Calculated properties

uncovered, distorted (100) face of TaN in its cubic phase, surface Ta atom (bonded to H and 5 N; 0.6 Å below the adsorbate-free surface's top heavy atom; one of 4 alike) beside reacted SiH4 (split into SiH2 (on N and Ta) and 2 × H (on Ta)), 0.65 nm⁻² coverage
functional: r2SCAN+rVV10
remark: the thin slab distorts; the surface is metastable, as it has a lower form; other products may be lower
r(Ta-H): 1.88 Å
min. Ta-N bond distance: 2.16 Å
distance from Ta to its farthest bonded N neighbor: 2.31 Å

bare Ta(110), surface Ta atom (bonded to H and 10 Ta; level with the adsorbate-free surface's top heavy atom; one of 2 alike) beside reacted HCl (split into Cl (on Ta) and H (on Ta)), coverage 0.81 per nm²
functional: r2SCAN+rVV10
remark: other products may be lower
r(Ta-H): 2.01 Å
minimum bond distance r_min(Ta–Ta): 2.76 Å
maximum Ta–Ta bond length: 3.33 Å